CeMo₂CSi₂ (space group P4/mmm, #123), +1% biaxial strain in the (110) plane by MACE-MPA-0 (machine-learned potential) → energy relative to the unstrained cell 2.895 meV/atom, mean in-plane stress, positive in tension 2.845 GPa
rock-salt sodium fluoride, -0.75% biaxial strain in the (111) plane by DFT-PBEsol → energy relative to the unstrained cell 0.412 meV/atom, mean in-plane stress, positive in tension -0.719 GPa
silica (space group C2/c, #15), +0.8% biaxial strain in the (010) plane by MACE-MPA-0 (machine-learned potential) → energy relative to the unstrained cell 0.566 meV/atom, mean in-plane stress, positive in tension 0.707 GPa
Mg₅In (space group P-62m, #189), +2.4% biaxial strain in the (0001) plane, other dimensions held by PET-MAD-S 1.6 (machine-learned potential) → energy relative to the unstrained cell 7.507 meV/atom, mean in-plane stress, positive in tension 2.110 GPa
HfSTe, freestanding sheet, +1% biaxial strain in its plane by MACE-MPA-0 (machine-learned potential) → energy relative to the unstrained cell 1.597 meV/atom, mean in-plane stress, positive in tension 0.596 N/m
In₅GaN₆ (space group P3m1, #156), +0.5% uniaxial strain along [0001] by DFT-PBE → energy relative to the unstrained cell 0.191 meV/atom, uniaxial stress, positive in tension 0.940 GPa
HfNbSi₂O₈ (space group P2, #3), -3.6% uniaxial strain along [100] by DFT-PBE → energy relative to the unstrained cell 6.898 meV/atom, uniaxial stress, positive in tension -5.397 GPa
wurtzite-derived magnesium germanium nitride, -2% biaxial strain in the (001) plane by PBE+D3(BJ) → energy relative to the unstrained cell 9.950 meV/atom, mean in-plane stress, positive in tension -6.805 GPa
InGa₃Al₂N₆ (space group P-4m2, #115), +3% biaxial strain in the (001) plane, other dimensions held by DFT-PBE → energy relative to the unstrained cell 23.69 meV/atom, mean in-plane stress, positive in tension 9.895 GPa
AlInGa₂As₄ (space group P-4m2, #115), -2.25% uniaxial strain along [110], other dimensions held by MACE-MPA-0 (machine-learned potential) → energy relative to the unstrained cell 3.365 meV/atom, uniaxial stress, positive in tension -1.974 GPa
Sr₂RuSnO₆ (space group C2/m, #12), +1% biaxial strain in the (100) plane by MACE-MPA-0 (machine-learned potential) → energy relative to the unstrained cell 2.051 meV/atom, mean in-plane stress, positive in tension 2.452 GPa
ReMoO6 (space group P6/mmm), +3% biaxial strain in the (10-10) plane by PET-MAD-S 1.6 (machine-learned potential) → energy relative to the unstrained cell 33.71 meV/atom, mean in-plane stress, positive in tension 11.75 GPa
TaWC2 (space group P4/mmm), +2.4% biaxial strain in the (001) plane by DFT-PBEsol (remark: doubtful) → energy relative to the unstrained cell 31.24 meV/atom
cadmium pyrovanadate (space group C2/m, #12), -2.4% biaxial strain in the (001) plane by DFT-PBEsol → energy relative to the unstrained cell 4.422 meV/atom, mean in-plane stress, positive in tension -1.957 GPa
double perovskite Ba₂CoWO₆, -0.75% biaxial strain in the (001) plane by PET-OMat-S (machine-learned potential) → energy relative to the unstrained cell 0.661 meV/atom, mean in-plane stress, positive in tension -1.002 GPa
PbSi₃C₄ (space group P3m1, #156), -0.75% uniaxial strain along [11-20] by MACE-MPA-0 (machine-learned potential) → energy relative to the unstrained cell 0.627 meV/atom, uniaxial stress, positive in tension -2.158 GPa
fluorite cadmium fluoride (space group Fm-3m, #225), -1.2% biaxial strain in the (001) plane by DFT-PBE → energy relative to the unstrained cell 2.136 meV/atom, mean in-plane stress, positive in tension -2.291 GPa
Ti₂SiGe (space group Pmmm, #47), +0.8% uniaxial strain along [100] by MACE-MPA-0 (machine-learned potential) → energy relative to the unstrained cell 0.295 meV/atom, uniaxial stress, positive in tension 0.756 GPa
Ta₂NbMo₂C₅ (space group I4/mmm, #139), -2% biaxial strain in the (001) plane by PET-OMat-S (machine-learned potential) → energy relative to the unstrained cell 20.93 meV/atom, mean in-plane stress, positive in tension -16.23 GPa
Al₂PAs (space group R3m, #160), -3.6% biaxial strain in the (11-20) plane by DFT-PBEsol → energy relative to the unstrained cell 28.61 meV/atom, mean in-plane stress, positive in tension -5.887 GPa
W2S3Se, sheet, +4% uniaxial strain along a shortest lattice vector by PET-OMAD-S (machine-learned potential) → energy relative to the unstrained cell 18.04 meV/atom, uniaxial stress, positive in tension 4.842 N/m
Al₄PSb₃ (space group Pmm2, #25), +1% biaxial strain in the (001) plane by PET-OMat-S (machine-learned potential) → energy relative to the unstrained cell 1.373 meV/atom, mean in-plane stress, positive in tension 0.811 GPa
Sb₄SeTe₅ (space group P1, #1), +3% biaxial strain in the (100) plane by r²SCAN+D3(BJ) → energy relative to the unstrained cell 9.301 meV/atom, mean in-plane stress, positive in tension 1.420 GPa
Mo₂SSe₃ (space group P3m1, #156), +1.5% biaxial strain in the (0001) plane by PBE+D3(BJ) → energy relative to the unstrained cell 6.107 meV/atom, mean in-plane stress, positive in tension 3.411 GPa